First-principles data

crystal; case; theory; remark; ¹³C Fermi contact term a [MHz]; b(¹³C) (where A∥ = a + 2b) [MHz]; Voronoi spin population of the atom [electrons]
4H-SiC; magnesium–boron complex (MgSi–BSi), 4H polytype, charge 0, spin 3/2, on the quasi-cubic site of Si and the quasi-cubic site of Si, about C1 symmetry, nucleus: C with 1 B at 1.67 Å, 2 Si at 1.88 to 1.89 Å and 1 Mg at 2.12 Å, with the most spin; PBEsol on HSE06 geometries; the ground state is unsure; 14.4; 13.2; 0.470